[DFT-r2SCAN] Ni3IrSb8 (space group P2/m): C11 = 139 GPa, C12 = 100 GPa, C13 = 61.8 GPa, C22 = 148 GPa, C23 = 45.9 GPa, C33 = 221 GPa
[r2SCAN+U] Ca2NiIO6 (space group P2_1/c): number of electrons in occupied 3d states per Ni atom = 8.2, occupied Ni 3d band center relative to the Fermi level = -3.98 eV, number of electrons in occupied 5p states per I atom = 1.8, occupied I 5p band center relative to the Fermi level = -8.01 eV, number of electrons in occupied 2p states per O atom = 5.1, occupied O 2p band center relative to the Fermi level = -4.06 eV
[r2SCAN+rVV10] Cs2Ag2Cl5 (space group P4/mmm): spectral position of the reflectivity minimum = 480 nm, R_min at the reflectivity dip = 4 %
[DFT-r2SCAN] ordered HfCoIrGa0.5Al0.5 (space group P-4m2): N(E_F) with SOC = 0.27 per eV per atom
[DFT-r2SCAN] Ce2O2S (space group P-3m1): net magnetization = 0.40 μB per atom
[DFT-r2SCAN] Ba2AgZn4Ga3 (space group P-4m2): ε″ (interband, 0.5 eV) = 78, ε″ (interband, 0.75 eV) = 47, ε″ (interband, 1 eV) = 34, ε″ (interband, 1.25 eV) = 25, ε″ (interband, 1.5 eV) = 20, ε″ (interband, 2 eV) = 20
[r2SCAN+rVV10] AgHg2InBr4 (space group P1): computed bandgap = 1.23 eV
[DFT-r2SCAN] Fe3RhSb8 (space group P2/m): average Bader volume of Fe = 13.4 Å³, average Bader volume of Rh = 18.7 Å³, average Bader volume of Sb = 24.7 Å³